GaInP2 [P3m1, #156], Zn_In center (site 3 of 3), 1 in 9
functional: PET-OMat-S (machine-learned potential)
ΔE_sub: 0.19 eV

Nb3S2O2 [Pm]
functional: r2SCAN meta-GGA
average DOS within approximately ±0.4 eV of the Fermi level: 0.379 states/eV per atom

CdCaSi2O6 [C2/c, #15], neutral V_O center (site 1 of 3), 40-atom cell
functional: B3LYP
computed width of the largest electronic gap close to E_F: 5.131 eV
computed gap between the highest occupied and lowest unoccupied levels: 5.131 eV

Mo3NbS4Se4 [Pm, #6], Sb_Se center (site 1 of 4), 12.5% Sb
functional: GFN1-xTB (tight binding)
average DOS within approximately ±0.4 eV of the Fermi level: 0.389 states/eV per atom